formula	symmetry	case	functional	remark	result
AgPbBr3	Pm	neutral Br vacancy (site 1 of 3), 35-atom cell, from the pure elements	hybrid DFT (HSE06)	doubtful: it includes the strain energy of another functional's geometry	defect formation energy 2.7 eV
CuGaSTe	Cc, monoclinic	-	BEEF-vdW	doubtful: it includes the strain energy of another functional's geometry	energy of formation -0.4 eV/atom